Calculated properties

tetragonal Ir1 V2 [I4/mmm, no. 139] | DFT (r2SCAN) | density of states within about 0.2 eV of the Fermi energy 1.122 states/eV per atom | average electron speed at the Fermi level 3.406 10⁵ m/s | polycrystalline shear modulus in the Voigt-Reuss-Hill approximation 97.73 GPa | Hill-averaged Young's modulus 260.7 GPa | elastic constant C11 375.3 GPa | elastic constant C12 231.7 GPa